Calculated properties

r²SCAN gives Sc2Re in Fd-3m, no. 227 a ρ_calc of 7.65 g/cm³, an energy relative to competing phases of 205 meV atom⁻¹, an atomisation energy per atom of 5.18 eV atom⁻¹ and a DOS(EF) of 0.84 per eV per atom.